DFT results

[r2SCAN+rVV10] H6N4O4Pt in C2/m, No. 12: mean net atomic charge of Pt from Bader analysis = 0.80 e, mean net atomic charge of O from Bader analysis = -0.57 e, mean net atomic charge of N from Bader analysis = -0.32 e, mean net atomic charge of H from Bader analysis = 0.46 e
[r2SCAN+rVV10] Br2FGeRb in P2_1/m, No. 11: mean net atomic charge of Rb from Bader analysis = 0.87 e, mean net atomic charge of Ge from Bader analysis = 1.16 e, mean net atomic charge of Br from Bader analysis = -0.63 e, mean net atomic charge of F from Bader analysis = -0.77 e
[r2SCAN] CuPdRhZn in F-43m, No. 216: mean net atomic charge of Rh from Bader analysis = -0.35 e, mean net atomic charge of Pd from Bader analysis = -0.36 e, mean net atomic charge of Cu from Bader analysis = 0.22 e, mean net atomic charge of Zn from Bader analysis = 0.49 e
[r2SCAN] AgIn4Pd3Sr2 in P-4m2, No. 115: mean net atomic charge of Sr from Bader analysis = 1.43 e, mean net atomic charge of Pd from Bader analysis = -1.00 e, mean net atomic charge of Ag from Bader analysis = -0.59 e, mean net atomic charge of In from Bader analysis = 0.18 e
[r2SCAN+rVV10] CdCsSe3Sm in Cmcm, No. 63: mean net atomic charge of Cs from Bader analysis = 0.81 e, mean net atomic charge of Sm from Bader analysis = 1.88 e, mean net atomic charge of Cd from Bader analysis = 0.65 e, mean net atomic charge of Se from Bader analysis = -1.11 e
[r2SCAN+U] CoO8P2Sn in P2_1/m, No. 11: mean net atomic charge of Co from Bader analysis = 1.51 e, mean net atomic charge of Sn from Bader analysis = 2.69 e, mean net atomic charge of P from Bader analysis = 3.87 e, mean net atomic charge of O from Bader analysis = -1.49 e
[r2SCAN+rVV10] RbGaThBr6 in P-31c: mean net atomic charge of Rb from Bader analysis = 0.86 e, mean net atomic charge of Ga from Bader analysis = 0.70 e, mean net atomic charge of Th from Bader analysis = 2.45 e, mean net atomic charge of Br from Bader analysis = -0.67 e
[r2SCAN] BaInPd2Sn in P4/nmm, No. 129: mean net atomic charge of Ba from Bader analysis = 1.29 e, mean net atomic charge of Pd from Bader analysis = -0.85 e, mean net atomic charge of In from Bader analysis = 0.22 e, mean net atomic charge of Sn from Bader analysis = 0.18 e